Task: estimate the harmonic transition-state theory on RPBE//rev-vdW-DF2 result for surface AlH(CH3)2 splitting into AlH(CH3) and CH3, all adsorbed, on Al/Co-terminated CoAl(110) precovered with 6.6 CO per nm² (surface cell area 0.91 nm²) (remark: the layer rearranges into a higher form than its reference, and a lower one may exist).
Answer: log10 of the forward rate constant in s⁻¹ at 200 °C 3.7, log10 of the forward rate constant in s⁻¹ at 300 °C 5.1, log10 of the forward rate constant in s⁻¹ at 400 °C 6.1, log10 of the reverse reaction rate per site in s⁻¹ at unit coverages and 300 °C 3.6 and log10 of the reactive sticking probability at 300 °C, assuming no blocking by the layer -7.3

Task: estimate the DD-PBE0 on HSE06 geometries result for the point defect Ag_Si in 4H-SiC (4H polytype, charge +1, spin 1, on the hexagonal site of Si, about C1 symmetry, nucleus: Ag with 4 C at 2.12 to 2.15 Å, part of the defect, 2.14 Å from the atom with the most spin) (remark: transition-metal guests' couplings missed their lab check; the orbital term is left out, and may be large).
Answer: anisotropic ¹⁰⁷Ag hyperfine constant b (A_∥ = a + 2b) 9.88 MHz